Calculated properties

K₂CuSb (Cmcm, orthorhombic), under biaxial strain of -2% in the (001) plane; r2SCAN; calculated smallest valence-to-conduction band gap at the same k-point: 1.471 eV
WS₂, nanosheet, biaxial strain ε_∥ = +0.75%; LDA; calculated smallest valence-to-conduction band gap at the same k-point: 1.887 eV